compound	functional	remark	nearest-neighbour distance to Cr at the preferred adsorption site [angstrom]	Δz from the clean surface's topmost atom, at the most stable binding site [angstrom]	Bader charge at the lowest-energy site [e]	abs(μ_spin) on the adatom (Hirshfeld, lowest site) [Bohr magnetons]
single cobalt adatom on Ta(110) whose surface layer is a quarter Cr	PBEsol	functionals disagree on its spin; the added element's arrangement is assumed	2.16	1.44	-0.63	0.03